Computed values

Task: estimate the AM05 result for BaSrLa2N2Se2 (Pc, monoclinic) (remark: doubtful: it includes the strain energy of another functional's geometry).
Answer: mixing energy relative to BaLaNSe and SrLaNSe in the Pca21 structure 12.33 meV/atom

Task: estimate the sX-LDA result for BaSr3La4N4Se4 (P1, triclinic) (remark: doubtful: it includes the strain energy of another functional's geometry).
Answer: mixing energy relative to BaLaNSe and SrLaNSe in the Pca21 structure 8.709 meV/atom